Compound  Space group  Theory  c33 [GPa]  c44 [GPa]  Hill-averaged Poisson ratio  vL (polycrystal) [km/s]  Speed of sound (shear waves, polycrystal) [km/s]  ΘD (elastic) [K]
tetragonal GaPt2Y3  P4/mmm  HSE12s  154.3  40.90  0.312  4.003  2.091  248.8
hexagonal Al6ScY2  P6/mmm  GGA-PBEsol  106.2  78.00  0.192  6.789  4.193  510.3